Q: What does MACE-MPA-0 (machine-learned potential) give for ErSb2O4Cl (P4/mmm, No. 123)?
A: The formation energy is -2.20 eV/atom.

Task: estimate the vdW-DF-cx result for HgZnSe2 (Cm, No. 8) (54% unlike-species pairs, Cm ordering) (remark: doubtful: it includes the strain energy of another functional's geometry).
Answer: formation energy -0.41 eV/atom